Simulation summary

* clean a-InGaZnO₄ slab, F atom (bonded to Zn and Ga of the surface) of reacted CF2 (split into CF (on Ga and O) and F (on Ga and Zn)), surface coverage 0.86 nm⁻²: r2SCAN ΔSCF on r2SCAN+rVV10 geometries (remark: its lab check passed, but had no case like this; one small patch, and a learned potential made the glass; other products may be lower) F 1s XPS binding energy referred to the vacuum level of the surface before adsorption and calibrated to a single measured peak 690.20 eV
* (2×1)-reconstructed Si(100) surface with each dimer atom capped by a single H, band of the bend of CH bonded to two C and Hf (mixed with the C-C stretch of CH bonded to two C and Hf; the 4th highest in wavenumber of 6 such; 2 modes per cell) at the reacting site after the step Si-H* + HfCp(NMe2)3 → Si-Hf(C5H5)(NMe2)2* + HNMe2, 1.2 nm² surface cell: DFT-PBEsol (remark: not checked against measurements; the product may have lower forms) surface-normal component of the infrared intensity per cell 8.6 km/mol